First-principles data

At the harmonic transition-state theory on rev-vdW-DF2 level, N2* → 2 N* on W(110) (remark: this method missed its lab check on barriers) shows a lg(k_fwd/s⁻¹) at 200 °C of 9.7, a lg(k_fwd/s⁻¹) at 300 °C of 10.3, a lg(k_fwd/s⁻¹) at 400 °C of 10.7, a common logarithm of the rate constant of the back reaction in s⁻¹ per site, at 300 °C and unit coverages of -8.6 and a reactive sticking coefficient at 300 °C (log10) of 0.0.

At the PBEsol level, the band of the Si-H stretch of SiH bonded to Ge (one mode per cell) at the reacting site after the step SiH3* → SiH* + H2(g) (at two bonded surface atoms (Ge-SiH3 and Ge-H)) on otherwise H-covered Si(110) (1.3 nm² cell) (remark: the product may have lower forms) shows a mean internuclear distance r of the bonds taking part in the stretch of 1.544 Å.

According to r²SCAN+rVV10//rev-vdW-DF2, the elementary step CH2CHCHC* → CHCHCHC* + H* at the Al/Ir-terminated (110) surface of IrAl (remark: not checked against measurements) has a ΔrE for separately adsorbed species of 0.01 eV.

According to HSE06 on r²SCAN geometries, a Zn atom (bonded to 4 O; to 5 O without the defect; 2.46 Å from the defect) at an O vacancy holding two H (charge +2; as one H on metal and a hydroxyl; the missing O was bonded to 1 In, 1 Ga and 1 Zn; nearest metals Ga at 1.8 Å, In at 2.4 Å, Zn at 2.5 Å, Zn at 3.0 Å and Ga at 3.6 Å) in InGaZnO4 in the amorphous phase (remark: such values missed their lab check; a learned potential made the glass) has a C_Q(⁶⁷Zn) of 17.1 MHz.

At the r²SCAN+rVV10//rev-vdW-DF2 level, C2* on ScSi(010) (Sc/Si termination, cell with c < a < b) (remark: the same calculation in rev-vdW-DF2 missed its lab check) shows a formation energy relative to CH4(g) and H2(g) of 3.50 eV.

According to HSE06, F on C's site in 3C-SiC (space group F-43m) (3C polytype, charge +2, spin 1/2, about C3v symmetry, nucleus: C with 4 Si at 1.88 to 1.89 Å, 3.57 Å from the atom with the most spin, mean of 3 alike) (remark: probably depends on the cell's size) has a ¹³C hyperfine A-tensor eigenvalue closest to zero of 9.96 MHz, a ¹³C hyperfine tensor eigenvalue with the second-largest absolute value of 10.0 MHz, a ¹³C hyperfine tensor eigenvalue with the largest absolute value of 10.2 MHz and a core-polarization correction to the ¹³C Fermi-contact hyperfine coupling of 0.34 MHz.

At the rev-vdW-DF2 level, dissociation of adsorbed CH3CH into CH3C* and H* on Si-terminated Mo5Si3(110) (remark: not checked against measurements) shows a ΔrE for separately adsorbed species of -0.35 eV.

According to LC-ωPBE-D3(BJ)/SMD//B3LYP-D4, the aqueous reaction H8N4Si2 (SMILES N[Si]1(N)N[SiH2]N1) + H2O → Si(OH)(NH2)2(NHSiH2NH2) (undissociated molecules at 1 mol/L in pure water, no explicit solvent) (remark: checked against only a few measurements) has a Gibbs free energy of reaction at 25 °C of -84.6 kJ/mol.

At the harmonic transition-state theory on RPBE//rev-vdW-DF2 level, the elementary step CH3CHCH3* → CH3CCH3* + H* at the Co/Si-terminated (100) surface of CoSi shows a lg(k_fwd/s⁻¹) at 200 °C of 8.0, a lg(k_fwd/s⁻¹) at 300 °C of 8.8, a lg(k_fwd/s⁻¹) at 400 °C of 9.5 and a common logarithm of the rate constant of the back reaction in s⁻¹ per site, at 300 °C and unit coverages of 12.4.

At the r²SCAN+rVV10 with PBEsol's Born charges and ε∞ level, La/N co-doped CaTiO3 perovskite (1 La replacing Ca and 1 N replacing O per 8 f.u.) (lowest arrangement found, stress-free, space group P1, pseudocubic axes a ≤ b ≤ c, single domain at 0 K and fixed strain) (remark: this method missed its lab check; functionals disagree on how polar it is; the cell is polar, so this may be a frozen ferroelectric's response; r2SCAN+rVV10 overestimates undoped CaTiO3's permittivity) shows a lowest principal value of the static dielectric constant κ of 151, a middle eigenvalue of the static dielectric tensor of 195 and a highest principal value of the static permittivity tensor of 322.

At the HSE06 level, Si_{O} in o-HfO2 (space group Pca2_1) (on the 4a site with 3 Hf + 1 O neighbours at a mean 2.21 Å) shows a dNN(Si–Hf) at q = -2 of 2.40 Å and a displacement of Si from the lattice site in charge state -2 of 0.78 Å.

According to r²SCAN ΔSCF on r²SCAN+rVV10 geometries, a Si atom (bonded to 3 H, and to 3 Ru of the surface) of intact adsorbed SiH3 on Ru(0001)-p(2×2)-O (θ = 1/4, hcp sites) (coverage 0.99 per nm²) (remark: not checked against measurements; at best metastable, as a reacted form is lower) has a XPS chemical shift of Si 2p3/2 vs. Si bonded to 4 H in SiH4(g) (adsorbate-free surface work function added) of -2.49 eV, an initial-state Si 2p3/2 CLS vs Si bonded to 4 H in SiH4(g), after adding Φ of the adsorbate-free surface of 1.07 eV and a final-state (FS) term of the Si 2p3/2 CLS (ref. Si bound to 4 H in SiH4 gas, adsorbate-free surface WF added) of -3.56 eV.

According to HSE06 on r²SCAN geometries, diamond-structure Ge (Fd-3m) in which P replaces 0.781% of the atoms (N_P = 3.4×10²⁰ cm⁻³) (periodic array of neutral dopants, at the undoped r2SCAN lattice, no spin-orbit coupling, conduction band edge taken at L) (remark: this method missed its lab check; the band edge that is followed isn't the host's outermost in this method) has a theoretical energy gap change due to doping, between the band edges of host character of -0.037 eV.

At the HSE06 level, an adatom of Ru on free-standing monolayer 2H-WS2 (remark: not checked against measurements) shows a binding energy of the free neutral atom to the sheet (positive if bound) of 1.68 eV.

According to r²SCAN+rVV10, chromium-doped ZrO2 in the polar Pca2_1 phase, Cr on 12.5% of cation sites with compensating V_O on 3.12% of O sites (stress-free, one quasi-random Zr28Cr4O62 cell, single domain, axis 1 the long one and 3 along the polarization as counted from fluorite) (remark: not checked against measurements) has a piezoelectric coefficient e33 of -1.12 C/m², a piezoelectric coefficient e31 of -0.89 C/m², a piezoelectric coefficient e32 of -1.40 C/m², a piezoelectric coefficient e15 of -0.08 C/m² and a piezoelectric coefficient e24 of 0.64 C/m².

At the PBE0-D3(BJ)//ωB97X-D3(BJ) level, the gas-phase dissociation InMe2(NiPr2) → InMe2 + NiPr2 (remark: not checked against measurements) shows an energy required to break the bond at T = 0 K of 2.51 eV.

According to RPBE + Boltzmann transport with electron-phonon scattering, L12 Cu3Au (space group Pm-3m) (remark: the same calculation in r2SCAN missed its lab check) has a phonon-limited electrical resistivity at 295 K of 3.32 uOhm cm and an electron mean free path at 295 K, ρλ/ρph of 28.1 nm.

According to r²SCAN+rVV10, the reaction N-H* + MoCl5 → N-MoCl4* + HCl at a full inhibitor layer of 1,2,4-triazole (bound by triazole + NH2* → C2H2N3* + NH3; 3.4 per nm²), less one molecule per cell, on amorphous Si3N4, surface groups: 4.3 NH2/nm² + 4.3 NH/nm² (1.16 nm² cell) (remark: not checked against measurements; its edge-sharing tetrahedra may be unusually reactive; one patch of a glass that a learned potential made; the slab has a lower form) has a reaction energy to the adsorbed products, relative to the separated reactants of -0.42 eV and a reaction energy from the separated reactants to the separated products of -0.17 eV.

At the PBEsol level, GaAs (space group F-43m) (in uniaxial strain normal to (111), lateral lattice held) (remark: past the first instability in r2SCAN) shows a σ_true at 15% tensile strain of 12.5 GPa and a σ_true at 18% tensile strain of 12.1 GPa.

According to r²SCAN on r²SCAN+rVV10 geometries, intact adsorbed MoO2Cl2 on bare Ir(111) surface (coverage 0.98 per nm²) (remark: partly dissociated, with a bond stretched by over 18%; at best metastable, as a reacted form is lower) has a Φ (with adsorbate) of 5.81 eV.

According to r²SCAN+rVV10, OH/bixbyite-Y2O3(111) (clean surface) (coverage 0.52 per nm², intact) (remark: not checked against measurements) has an adsorption energy (negative if bound) of -2.50 eV.

At the transition-state theory on rev-vdW-DF2 with r²SCAN+rVV10's prefactor level, Rh/GaN(10-10) (single adatom, bare surface) (remark: the same calculation in r2SCAN+rVV10 missed its lab check on barriers) shows a jump rate per path in the next-easiest direction after the easiest at 25 °C of 1.9e-07 s⁻¹, a jump rate per path in the next-easiest direction after the easiest at 100 °C of 0.0013 s⁻¹, a jump rate per path in the next-easiest direction after the easiest at 250 °C of 31 s⁻¹ and a jump rate per path in the next-easiest direction after the easiest at 400 °C of 8100 s⁻¹.

According to RPBE on r²SCAN+rVV10 geometries, Nb adatom on free-standing graphene with a divacancy having 4 edge C atoms substituted by O (remark: not checked against measurements; leaving the opening costs more; a lower state that displaces an atom of the sheet isn't counted) has an Eb for penetration through the sheet, from the most stable site of 1.22 eV.

According to r²SCAN+rVV10, Hf0.75Zr0.25O2 in the tetragonal P42/nmc structure with Sr replacing 3.12% of the cations, charge-balanced by vacancies on 1.56% of the O sites (stress-free, one quasi-random Hf23Zr8SrO63 cell) (remark: this method missed its lab check; the tetragonal cell is distorted, and is tetragonal only on average; linear only in small fields) has a mean strain-clamped static permittivity, electronic plus ionic of 31.3, a minimum principal value of the static relative permittivity tensor at fixed strain of 26.5, a second-largest principal static permittivity at constant strain of 28.7 and a highest principal static relative permittivity at constant strain of 38.7.

At the RPBE//rev-vdW-DF2 level, the reaction Ni(CH2CHCH2)(CH2CHCH)* → Ni(CH2CHCH2)* + CH2CHCH* on Al/Ni-terminated NiAl(110) (remark: this method puts whole depositions too far uphill) shows a ΔrE for separately adsorbed species of 0.22 eV.

At the r²SCAN+rVV10 level, wurtzite ZnO with Mg on 66.7% of the cation sites ((0001) film at -3% biaxial strain, one quasi-random Mg32Zn16O48 cell, uniform polarization reversal through the layered hexagonal structure) shows a volume per cation at the transition state of 20.54 Å³, a saddle-point c/a ratio of 1.504 and a theoretical band gap Eg (at the transition state) of 2.86 eV.

At the HSE06 on r²SCAN geometries level, an In atom (bonded to 4 O; to 5 O without the defect; 3.68 Å from the defect) at interstitial H (charge +1; as a hydroxyl; nearest metals Ga at 2.5 Å, In at 2.7 Å, Zn at 2.7 Å, In at 2.9 Å and Ga at 2.9 Å) in amorphous In-Ga-Zn oxide (In:Ga:Zn = 1:2:1) (remark: such values missed their lab check, which had only other elements; a learned potential made the glass) shows a QCC C_Q for In-115 of 195 MHz.

At the r²SCAN+rVV10 level, the reaction RuCp2 → C10H9Ru* + H* (by C-H scission, with the H going to the surface's N; RuCp2 = bis(cyclopentadienyl)ruthenium) at a full inhibitor layer of 3-hexyne (bound by hexyne → C6H9* + ½ H2; 2.8 per nm²), less one molecule per cell, on clean (100) surface of TiN (1.78 nm² cell) shows a H–N distance of the forming or breaking bond in the activated complex of 1.24 Å, a C–H distance of the forming or breaking bond in the activated complex of 1.44 Å and a C–Ti distance of the forming or breaking bond in the activated complex of 2.40 Å.

According to r²SCAN+rVV10, the etch step *Zr + *OH + HBr(g) → *Zr-Br + H2O(g) (HBr turning OH into H2O) on hydroxylated monoclinic ZrO2(-111), with 2.3 terminal OH, 2.3 bridging OH and 2.3 H2O per nm² (1.33 nm² cell) (remark: not checked against measurements; no saddle was found) has an activation energy barrier with the start of the path taken as zero of 0.00 eV and an overall barrier height (greatest energy of any state above any preceding one, desorption steps included) of 1.19 eV.

At the CCSD(T)//ωB97X-D3(BJ) level, electron-impact dissociative attachment of TaF3Cl2 gas forming TaF3Cl and Cl⁻ (remark: not checked against measurements) shows a 0 K thermochemical threshold energy of 0.63 eV.

According to HSE06, the C_{Al}-C_{Al} associate in sapphire (Al2O3) (in its lowest form at each charge) (remark: the supercell may bias an open shell's anisotropy; not checked against measurements) has a CTL (+4/+3) referenced to the valence band edge, cell volume changed hydrostatically by -1.5% of 0.029 eV, a CTL (+4/+3) referenced to the valence band edge, cell volume changed hydrostatically by +1.5% of 0.157 eV, a defect level E(+4/+3) − Ev, (001) biaxial strain of +2% of 0.094 eV, a defect level E(+4/+3) − Ev in the most stable orientation, uniaxially stressed along [100] to -1% strain of 0.052 eV and a defect level E(+4/+3) − Ev in the most stable orientation, uniaxially stressed along [100] to +1% strain of 0.083 eV.

According to ωB97X-D3(BJ), gaseous MoBr⁺ (quintet, cation of: molybdenum monobromide) has a ZPE of 0.021 eV and a vibrational wavenumber in the harmonic approximation of 338 1/cm.